A Zn atom (bonded to 3 O at 1.84 to 1.93 Å) in amorphous In-Ga-Zn oxide (In:Ga:Zn = 1:3:6) (defect-free, quenched sample 8) was studied in r2SCAN with semicore states (remark: such values missed their lab check; a learned potential made the glass), where its ⁶⁷Zn quadrupolar coupling constant C_Q equals 54.2 MHz. Fe diffusing by the vacancy mechanism in Ti2AlC (space group P6_3/mmc) (on the Al sublattice, in a pair with one Al vacancy) was studied in PBEsol on r2SCAN geometries (remark: the same calculation in r2SCAN missed its lab check; diffusion in real samples may be far faster), where its activation energy for diffusion including the vacancy formation energy relative to bulk aluminum equals 3.75 eV. A C atom (in C16H40N4Ta; bonded to N and 3 C) of reacted Ta(NtBu)(NEt2)3 (turned into C16H40N4Ta (with H from the slab, on O)) on hydroxylated monoclinic HfO2(-111), with 2.3 terminal OH and 2.3 bridging OH per nm² (coverage 0.57 per nm²) was studied in HSE06 ΔSCF on r2SCAN+rVV10 geometries (remark: its lab check passed, but had no case like this; other products may be lower), where its C 1s binding energy (referenced to the vacuum level of the adsorbate-free surface, calibrated to one measured line) equals 290.83 eV. An O atom (in C12H21O5Ti; bonded to O and C; one of 2 alike) of the adsorbed product of the step O-Ti(C5Me5)(OMe)2* + O3 → O-Ti(OMe)2(C5Me5O3)* (earlier: Ti(C5Me5)(OMe)3 binds at O-H and loses OMe as MeOH) on (101)-oriented α-cristobalite SiO2 with a single-silanol surface concentration of 4.9 × 10¹⁴ cm⁻² (adsorbed at a surface density of 0.61 × 10¹⁴ per cm²) was studied in PBEsol ΔSCF on r2SCAN+rVV10 geometries (remark: its lab check passed, but had no case like this; the product may have lower forms; less sure, as electrons probably drifted into a level that the hole pulls down), where its O 1s binding energy (referenced to the vacuum level of the adsorbate-free surface, calibrated to one measured line) equals 538.84 eV and its O 1s core-level shift with respect to the substrate line equals 0.90 eV. CF2 on the fully Si–F terminated Si(111) surface (non-dissociative adsorption, θ = 0.87 nm⁻²) was studied in r2SCAN+rVV10 (remark: an idealized termination; at best metastable, as a reacted form is lower in r2SCAN+rVV10), where its shortest nonbonded C···F distance between adsorbate C and surface F equals 2.46 Å and its largest change in d(C–F) from the free to the adsorbed molecule equals -0.009 Å. An ordered monolayer of the carboxylic acid C13H23F3O2 (R-COOH → RCOO* + ½ H2, R = 12,12,12-trifluorododecyl) on bare Rh(111) surface (coverage 3.22 molecules nm⁻², 1 per surface cell) was studied in optB88-vdW on rev-vdW-DF2 geometries (remark: not checked against measurements), where its ΔE_rxn per molecule (vs uncoated surface + gas, negative if favourable) equals -2.26 eV. solid FePb2(hfac)6 (molecular crystal, space group P-1, Z = 1 per primitive cell, ordered model of a disordered crystal) was studied in r2SCAN+rVV10//rev-vdW-DF2 (remark: the same calculation in rev-vdW-DF2 missed its lab check on differences between like compounds; melting and decomposition are ignored; a very soft mode may overstate the entropy and pressure), where its log10 vapour pressure (Pa) at 25 °C equals -20.3, its log10 vapour pressure (Pa) at 175 °C equals -5.8, its log10 vapour pressure (Pa) at 225 °C equals -2.9, its log10 vapour pressure (Pa) at 275 °C equals -0.6 and its temperature at which the vapour pressure of the solid reaches 1 Torr equals 622 K. Mn diffusing by the vacancy mechanism in ZrB2 (zirconium boride) (space group P6/mmm) (on the Zr sublattice, in a pair with one Zr vacancy) was studied in r²SCAN (remark: not checked against measurements; activation energies built on it missed their lab check), where its migration barrier within the (001) plane equals 4.93 eV and its highest transition-state energy among the impurity hops, referenced to the ground-state impurity–vacancy complex equals 2.19 eV. one Pb atom on free-standing monolayer 1H-MoSe2 with a vacancy of one Mo and three of its Se neighbours (cut from the upper face) was studied in HSE06+rVV10 on r2SCAN+rVV10 geometries (remark: not checked against measurements; assumes that the spin changes freely; leaving the opening costs more), where its penetration barrier from above, relative to the landing site equals 1.09 eV and its permeation barrier through the sheet from the lower side, relative to the adsorption site where the atom lands equals 1.04 eV. Within r2SCAN+rVV10//rev-vdW-DF2, the elementary step ZrHI3(ads) + H(ads) → ZrI3(ads) + H2(ads) on D023-ZrAl3(110) (Al termination) (remark: the same calculation in rev-vdW-DF2 missed its lab check; the saddle is only one stage's, and another may be higher; a lower path, on which other bonds change too, may exist; DFT didn't follow the whole path) is found to have a reaction barrier referenced to the separately adsorbed reactants of 1.22 eV. HfO2 with the monoclinic P21/c structure and dual cation substitution by Sr (3.12%) and Mo (3.12%) (fully relaxed Hf30SrMoO64 supercell, one special quasi-random structure) was studied in r2SCAN+rVV10 (remark: not checked against measurements), where its pseudocubic short-axis length equals 5.101 Å, its intermediate pseudocubic lattice parameter equals 5.199 Å and its max(apc, bpc, cpc) equals 5.254 Å. The reaction Si-O + HBr → Si-Br + H-O of one molecule with one Si-O bond in a-Hf2Si2O5N2 (minimum over the sampled bonds of this type) was studied in PBE0-D3(BJ) on r2SCAN+rVV10 geometries (remark: the same calculation in r2SCAN+rVV10 missed its lab check on reaction energies; a learned potential made the glass; the search is unsure in glasses with a metal; the attacked bond doesn't fully break), where its ΔrE relative to the infinitely separated molecule and glass, negative if exoergic equals -0.13 eV. an O vacancy near the interface of SiO2 on Si0.75Ge0.25(001) strained to Si (5.7 Å into the amorphous SiO2 from interface 1, total charge 0, reaction: Si-Si + NH3 → Si-NH2 + H-Si) was studied in HISS (remark: one path at one site in one model; an end point may not be fully relaxed; may include a change elsewhere in the stack; not checked against measurements), where its TS energy referenced to the separated reactants, neutral site and gas-phase NH3 equals 0.68 eV and its final-state energy, EFS, with the bare neutral site and NH3 in the gas phase as the energy zero equals -1.77 eV. An In atom (bonded to 5 O; 2.93 Å from the defect) at interstitial H (charge -1; as a hydroxyl; nearest metals Zn at 2.6 Å, In at 2.9 Å, In at 2.9 Å, Ga at 3.0 Å and In at 3.1 Å) in amorphous In-Ga-Zn oxide (In:Ga:Zn = 3:1:1) was studied in r²SCAN (remark: such values missed their lab check, which had only other elements; a learned potential made the glass; it may ionize in a larger cell; metals trap two of the electrons, and in HSE06 such forms are almost never as stable as charge +1), where its ¹¹⁵In NQCC (C_Q) equals -145 MHz and its η (EFG) equals 0.67. The reaction GeH3C4H9(g) → GeH2C4H9* + H* (dissociative adsorption; GeH2C4H9 goes to the Ge adatom and H to the Ge rest atom) at an adatom and the nearest rest atom (bare Ge and bare Ge) on adatom-reconstructed clean Ge(111)-2×2 (1.66 nm² supercell) was studied in r2SCAN+rVV10 (remark: not checked against measurements), where its adsorption energy before reaction (negative if bound) equals -0.49 eV and its product energy referenced to the separated reactants equals -1.27 eV. Within B3LYP-D4/C-PCM, the second intermediate in the aqueous cleavage of the Ge-Si bond of Ge(SiH3)(OH)2-SiH3 (a cluster model of SiGe) by OH⁻ (1 further explicit water, etchant at 1 mol/L, associative path; at this point: with the bond broken and a new group on the center) is found to have a Ge-Si bond distance (bond to the leaving group) of 3.941 Å. Within ωB97M-V//ωB97X-D3(BJ), the gas-phase dissociative electron attachment e⁻ + Ti(CH2Ph)Cl3 → Ti(CH2Ph)Cl2 + Cl⁻ (remark: not checked against measurements) is found to have a 0 K thermochemical threshold energy of 0.13 eV. Cd on Ga's site next to F on N's site in wurtzite GaN (space group P63mc) (charge 0, spin 1/2, about C1 symmetry, nucleus: N with 4 Ga at 1.95 to 1.96 Å, 1.96 Å from the atom with the most spin) was studied in HSE (remark: this charge is never the stable one), where its ¹⁴N isotropic hyperfine coupling constant equals 12.0 MHz, its ¹⁴N anisotropic hyperfine constant b (A∥ = a + 2b) equals 1.44 MHz, its e²Qq/h (¹⁴N) equals 0.17 MHz, its quadrupole asymmetry parameter equals 0.83, its N↑ − N↓ in the atom's Voronoi cell equals 0.030 electrons and its Ns↑ − Ns↓ in the atom's PAW sphere equals 0.004 electrons. An O atom (neighbours Ga at 1.82 Å (which has 4 O), Ga at 1.91 Å (4 O), Ga at 1.92 Å (4 O); 1.72 Å from the defect) at an O vacancy (charge +2; the missing O was bonded to 2 Ga and 1 Zn; nearest metals Ga at 1.8 Å, Zn at 2.3 Å, Ga at 2.4 Å, Ga at 3.1 Å and Ga at 3.1 Å) in amorphous GaZnO_x (Ga/Zn = 2/1) (1 eV broadening, energies calibrated against the measured ZnO peak) was studied in r2SCAN with a full core hole (remark: such values missed their lab check; a learned potential made the glass), where its leading-edge position of the O K-edge XAS at σ_abs = 0.25 Mb equals 532.92 eV, its normalized first moment of the O K-edge XAS spectrum over 528–548 eV equals 538.80 eV and its O K-edge absorption peak energy (single peak) equals 534.2 eV. Within HSE06 on r2SCAN geometries, a Zn atom (bonded to 4 O; 2.57 Å from the defect) at interstitial H (charge +1; as a hydroxyl; nearest metals Zn at 2.3 Å, Zn at 2.5 Å, Zn at 2.5 Å, Zn at 2.6 Å and Zn at 2.7 Å) in amorphous Ga-Zn oxide (Ga:Zn = 1:5) (remark: such values missed their lab check; a learned potential made the glass) is found to have a ⁶⁷Zn quadrupolar coupling constant C_Q of -20.4 MHz. Within DD-RSH-CAM, an Au interstitial defect (Au_i) in hafnon (hafnium(IV) silicate) (remark: a further charge may be stable; a lower state may be missing; the carriers may be the host's own; this method missed its lab check) is found to have a highest thermodynamically stable charge state of 3 e and a lower end of the stable charge-state range of -1 e. Within RPBE//r2SCAN+rVV10, the reaction Zr* + F* + Htfac(g) → Zr(tfac)* + HF(g) (tfac = trifluoroacetylacetonate) at the added Zr atom (originally bonded to 6 F) on β-ZrF4(100) decorated with a single ZrF4 unit (1.54 nm² supercell) (remark: not checked against measurements) is found to have an energy change on ligand uptake of 0.14 eV. Within RPBE//r2SCAN+rVV10, the reaction Hf(Me2amd)* + 3 F* → Hf vacancy + HfF3(Me2amd)(g) (Me2amd = N,N'-dimethylacetamidinate) at a top Hf atom (originally bonded to 6 F; already out on the surface, 6.3 Å from its lattice site) on fluorinated monoclinic HfO2(-111), with 18.3 F per nm² (in a rebuilt form of the surface, 1.31 nm² cell) (remark: not checked against measurements; the surface has many rebuilt forms, and lower ones may exist; the surface is metastable, as it has a lower form) is found to have a desorption energy (E_des) of the etch product of -0.06 eV. the gas-phase ligand exchange Cu(acac)2 + Si2H6 → CuH(acac) + CH3C(O)CHC(CH3)OSiH2SiH3 (acac: acetylacetonate) was studied in transition-state theory with Eckart tunneling on PBE0-D3(BJ)//ωB97X-D3(BJ) (remark: not checked against measurements; a lower saddle may exist), where its log10 rate constant (cm3 molecule-1 s-1, 100 °C, high-P limit) equals -26.1, its log10 rate constant (cm3 molecule-1 s-1, 200 °C, high-P limit) equals -23.8, its log10 rate constant (cm3 molecule-1 s-1, 300 °C, high-P limit) equals -22.2 and its log10 rate constant (cm3 molecule-1 s-1, 400 °C, high-P limit) equals -21.1. baddeleyite-type (P21/c) HfO2 with Ca substituting 3.12% of the cations, dopant-compensating vacancies on 1.56% of the O sites and additional uncompensated vacancies on 3.12% of the O sites (fully relaxed Hf31CaO61 supercell, one special quasi-random structure) was studied in DFT-LDA (remark: not checked against measurements; only r2SCAN+rVV10 found the lowest electronic state), where its pseudocubic short-axis length equals 5.051 Å, its intermediate pseudocubic lattice parameter equals 5.137 Å and its max(apc, bpc, cpc) equals 5.214 Å. A Ga-on-Ru substitution (Ga_Ru) in RuAl (ruthenium monoaluminide) (space group Pm-3m) was studied in r²SCAN, where its Bader charge on Ga equals -0.51 e, its atomic magnetic moment of gallium equals 0 μB, its defect relaxation volume equals 2.7 Å^3, its shortest Ga-Al interatomic distance equals 2.71 Å and its shortest Ga-Ru interatomic distance equals 2.89 Å. A struck Sb lattice atom in Sb2Te3 (diantimony tritelluride) (tetradymite structure, PKA bonded to 6 Te, 140-atom supercell at 0 K, r2SCAN+rVV10 lattice constants, recoil direction [-0.07 1 -0.93 -0.04], 44° off the nearest bond direction, impact parameter 2.0 Å to the Sb atom 3.8 Å ahead, single trajectory at a PKA energy of 9.95 eV) was studied in r2SCAN molecular dynamics, where its t(E_pot,max) equals 225.8 fs, its distance between the recoiling atom and its original site at the time of maximum PE equals 3.29 Å, its Sb–Sb distance of closest approach in the simulation cell equals 2.75 Å, its minimum Sb–Te distance reached in the cell equals 2.33 Å and its Te–Te distance of closest approach in the simulation cell equals 2.51 Å. Within binary-encounter-Bethe (BEB) theory on G0W0 levels//ωB97X-D3(BJ), gaseous FeI2(CO)2 (name: dicarbonyldiiodoiron) (remark: not checked against measurements; a ground state's spin is unsure) is found to have a kiz (Maxwellian, Te = 2 eV) of 1e-15 m³/s, a kiz (Maxwellian, Te = 3 eV) of 7e-15 m³/s, a kiz (Maxwellian, Te = 5 eV) of 3.7e-14 m³/s and a kiz (Maxwellian, Te = 10 eV) of 1.6e-13 m³/s. Al on Sc's site next to F on O's site in cubic Sc2O3 (space group Ia-3) (charge +1, on the Sc site with 6 O at 2.12 Å) was studied in r²SCAN (remark: such values missed their lab check), where its ΔEB(O 1s) relative to the perfect crystal (initial state, mean of 2 atoms 2.0 Å from the defect centre) equals 0.21 eV, its ΔEB(O 1s) relative to the perfect crystal (initial state, mean of 2 atoms 2.3 Å from the defect centre) equals 0.13 eV, its ΔEB(O 1s) w.r.t. perfect bulk (initial-state approx., 1 atom, 3.0 Å from defect center) equals 0.21 eV, its ΔEB(O 1s) w.r.t. perfect bulk (initial-state approx., 1 atom, 3.2 Å from defect center) equals 0.30 eV, its ΔEB(O 1s) w.r.t. perfect bulk (initial-state approx., 1 atom, 3.3 Å from defect center) equals 0.32 eV and its ΔEB(O 1s) relative to the perfect crystal (initial state, mean of 2 atoms 3.5 Å from the defect centre) equals 0.29 eV. Within r2SCAN+rVV10//rev-vdW-DF2, AlI3* on F-precovered Al-terminated γ-TiAl(110) (17.5 F per nm²) (supercell area of 1.37 nm²) (remark: the same calculation in rev-vdW-DF2 missed its lab check on clean surfaces; the surface itself rearranges; the layer rearranges into a higher form than its reference, and a lower one may exist; it may split as it lands; the layer has a lower arrangement that the search missed; the search may have missed a lower arrangement of the layer; may include a further rebuilding of the surface; the slab's lower magnetic state isn't used) is found to have an Ead (negative = bound) of -1.21 eV. Within r²SCAN, Nb at the fcc Ir Σ5 (210)[001] symmetric tilt GB (substituted for Ir where the boundary is most open, one solute atom per 0.83 nm² of grain boundary) (remark: this method missed its lab check) is found to have an E_seg relative to a substitutional site in bulk Ir (negative if bound) of -0.20 eV. C_2O≡Si• near the interface of SiO2 on 3C-SiC(001) (0.8 Å into the 3C-SiC from interface 2, Fermi level at the VBM of 3C-SiC, against H2 molecules) was studied in HISS (remark: one site in one model; not checked against measurements), where its E^f (q = +1), H-passivated site as reference equals -0.87 eV, its E^f (q = 0), H-passivated site as reference equals 1.23 eV and its E^f (q = -1), H-passivated site as reference equals 4.66 eV.